First-principles data

crystal, symmetry, case, method, remark, result
MgSn2, "P-62m, No. 189", "Au-on-Mg substitution, sublattice concentration 1/12", DFT (r2SCAN), -, DOS within ~0.4 eV of EF 0.444 states/eV per atom
NbCrB8, C2/m, -, RPA@r2SCAN, -, mixing enthalpy with respect to Immm CrB4 and Immm NbB4 46.63 meV/atom
BaAuGe, "P-6m2, No. 187", -, DFT (LDA), -, DOS within ~0.2 eV of EF 0.831 states/eV per atom; average electron speed at the Fermi level 3.643 10⁵ m/s
Ru5Si3, Pbam, -, DFT (r2SCAN), -, length of lattice vector a 5.231 Å; lattice parameter b 9.783 Å; c 4.020 Å
Y2CdSe4, I41/amd, "S substituting for Se, 1 in 16", DFT-PBEsol, -, calculated width of the largest electronic gap close to EF 0.507 eV; calculated energy separation between the highest filled and lowest empty states 0.507 eV
Sc8MnFeCu6, "Fmmm, No. 69", -, PET-OMat-S (machine-learned potential), -, isotropic aggregate VS 2.560 km/s; Debye characteristic temperature from elastic data 332.1 K
Cu2CdSiS3Se, "Cm, No. 8", -, hybrid DFT (HSE06), -, "length of lattice vector a 7.852 Å; lattice parameter b 7.819 Å; c 6.534 Å; D_calc 4.547 g/cc; mean nearest-neighbour distance 2.257 Å; ∠(a, c) of the conventional cell 126.3 °"
MoPAs (110) surface, "C2/m, No. 12", 8.9-Å-thick slab, DFT (r2SCAN), -, surface energy per unit area 1.30 J/m^2
Cu2Al3, "P-3m1, No. 164", "Ge-on-Cu substitution, sublattice concentration 1/12", optB88-vdW, -, DOS within ~0.4 eV of EF 0.287 states/eV per atom
TiSn4S10, P-3m1, "Pb substituting for Sn (site 2 of 2), 1 in 16", HSE06+D3(BJ), "doubtful: the cells may differ in a second way, such as a distortion that only some of them made, so their differences needn't come from the stated change", calculated width of the largest electronic gap close to EF 1.037 eV; calculated energy separation between the highest filled and lowest empty states 1.037 eV
ordered W0.5Mo0.5Te2, "Cmm2, No. 35", -, rVV10, without LO-TO splitting, highest optical phonon frequency at Γ 262 1/cm
CrIr3, "P6_3/mmc, No. 194", "neutral vacancy on the Cr sublattice, 24-atom simulation cell", r2SCAN-L, doubtful, total magnetization of the cell 1.52 μ_B
Y3AgZn2, "P4/mmm, No. 123", -, vdW-DF2, -, DOS within ~0.2 eV of EF 1.020 states/eV per atom
CaZnPH, "P6_3mc, No. 186", "neutral vacancy on the H sublattice, 32-atom simulation cell", r2SCAN+D4, -, total magnetization of the cell 1 μ_B; largest local magnetic moment (spin contribution) 0.102 μ_B
InGa4Al2P7, "R3m, No. 160", "neutral antisite Ga on the P sublattice (site 4 of 7), 42-atom host supercell, chemical potentials taken from the elemental phases", r2SCAN+D4, doubtful: it includes the strain energy of another functional's geometry, formation energy 3.02 eV
FeCo3Ni3 (11-20) surface, "R3m, No. 160", 3.7-Å-thick slab, DFT (r2SCAN), -, net spin moment 1.66 μ_B/atom
HfWN, P3m1, "neutral Hf vacancy, 27-atom cell", vdW-DF3-opt1, -, DOS within ~0.4 eV of EF 0.426 states/eV per atom
Y2Cu2O5, C2/m, "(010) surface, 5.8 Å film", MS-B86bl, -, EA 3.75 eV
InAl2P2As (10-10) surface, "P6_3mc, No. 186", 10.4-Å-thick slab, LAK, -, EA 3.68 eV
Mn3Ge2, "R-3m, No. 166", -, PET-OMat-S (machine-learned potential), -, single-crystal elastic constant C44 59.08 GPa; Poisson's ratio νH in the Hill approximation 0.213; polycrystalline longitudinal sound velocity 5.135 km/s; isotropic aggregate VS 3.099 km/s; Debye characteristic temperature from elastic data 425.7 K
TaNbVW, -, "film, in (110) orientation,, thickness ~11 Å, Mo replacing the outermost Nb atoms", hybrid DFT (HSE06), -, calculated band-gap energy 0.00 eV
AlB2P3, "P3m1, No. 156", "Si-on-P substitution (site 4 of 6), sublattice concentration 1/18", TM, doubtful: it includes the strain energy of another functional's geometry, energy of substitution 1.59 eV
Ru2AuAl3 (110) surface, "P4/mmm, No. 123", 10.9-Å-thick slab, DFT (r2SCAN), -, mean nearest-neighbour distance 2.542 Å; separation of the film's two opposite outermost atomic planes 8.963 Å; minimum interatomic distance 2.447 Å
K2AgCuF6, "I4/mmm, No. 139", -, hybrid DFT (HSE06), -, DOS within ~0.4 eV of EF 0.242 states/eV per atom